{"formula": "Ga4Sb3P", "sg": "P-43m", "case": "Sn substituting for Sb, 16.7% Sn", "xc": "GGA-PBEsol", "lattice constant a [Å]": 5.940, "average nearest-neighbor distance at the 4-coordinate dopant site [Å]": 2.599, "per-atom volume change ΔV/V0 [%]": -0.106}
{"formula": "W2S3Se", "sg": "P-3m1", "case": "As at the S position (As_S) (site 2 of 3), 4.17% As doping", "xc": "PBE+D3(BJ)", "lattice constant a [Å]": 3.193, "length of lattice vector c [Å]": 24.47, "average nearest-neighbor distance at the 3-coordinate dopant site [Å]": 2.535, "per-atom volume change ΔV/V0 [%]": -0.049}
{"formula": "NbTaC2", "sg": "P4/mmm", "xc": "LDA", "lattice constant a [Å]": 3.134, "length of lattice vector c [Å]": 4.416}
{"formula": "Pd2GeSi", "sg": "P21/m", "case": "Zn substituting for Si, 25% Zn", "xc": "GGA-PBEsol", "lattice constant a [Å]": 5.707, "lattice constant b [Å]": 3.381, "length of lattice vector c [Å]": 6.296, "average nearest-neighbor distance at the 8-coordinate dopant site [Å]": 2.641, "per-atom volume change ΔV/V0 [%]": -0.046}
{"formula": "SnZr2SrBa2O9", "sg": "Cmmm", "xc": "GGA-PBE", "lattice constant a [Å]": 5.921, "lattice constant b [Å]": 17.72, "length of lattice vector c [Å]": 4.204}
{"formula": "GaTiSb", "sg": "Fdd2", "xc": "GGA-PBEsol", "lattice constant a [Å]": 5.257, "lattice constant b [Å]": 9.209, "length of lattice vector c [Å]": 8.905, "theoretical density [g cm⁻³]": 7.375, "mean nearest-neighbour (NN) spacing [Å]": 2.734, "minimum nearest-neighbour distance [Å]": 2.722}
{"formula": "MoCrC2", "sg": "P63/mmc", "case": "Hf substituting for Mo, 1 in 8", "xc": "GGA-PBEsol", "lattice constant a [Å]": 2.813, "length of lattice vector c [Å]": 10.90, "average nearest-neighbor distance at the 6-coordinate dopant site [Å]": 2.257, "per-atom volume change ΔV/V0 [%]": 1.499}
{"formula": "Al4In7GaN12", "sg": "P3m1", "xc": "GGA-PBEsol", "lattice constant a [Å]": 6.695, "length of lattice vector c [Å]": 8.275}